Task: estimate the DFT-LDA result for C₁₅H₁₀Se₂ (P-1, no. 2).
Answer: hole effective mass (harmonic mean over directions) 4.767 m_0

Task: estimate the r2SCAN meta-GGA result for NaYCo4O8 (F-43m) (-1% biaxial strain in the (001) plane) (remark: doubtful).
Answer: average electron effective mass 1.06 m_0

Q: What does PET-MAD-S 1.6 (machine-learned potential) give for Ba3Ga2Ge2 (Immm) (on the lattice of Ba3Al2Ge2)?
A: The shear modulus (VRH average) is 21.34 GPa, the Young's modulus (Voigt–Reuss–Hill average) is 52.61 GPa, the νH is 0.233, the aggregate compressional wave velocity VP is 3.442 km/s, the S-wave velocity of the polycrystalline material is 2.031 km/s and the θD^el is 211.1 K.

Q: What does DFT (PBEsol) give for TiOsFeAl (F-43m) (+1.2% biaxial strain in the (001) plane)?
A: The net magnetic moment μ is 0.21 μB per atom.